crystal  space group  method  remark  electron effective mass m* [mₑ]
NiGeO3  R-3  r²SCAN+rVV10  -  1.64
HgGaAlTeS2Se  P1  TASK  -  0.24
NaBiSe2  R3m  rSCAN  -  0.19
Rb2SiGeH6  Pm  PBEsol  -  0.87
Tl3TeBr  C2/m  r²SCAN+SOC  -  0.39
CsBrF2  P63/mmc  PBEsol  -  1.16
SrMn2Cl6  P-31m  BEEF-vdW  doubtful  3.61
In3GaS2Te4  P1  r2SCAN  -  0.19
BaSrCdCl6  Imm2  r2SCAN  -  0.77
SrGa2H6  R3m  HSE06+D3(BJ)  -  0.52
LiSrAs  P63/mmc  PBEsol  -  0.40
BeMgSi2As4  I-42m  HSE06  -  0.17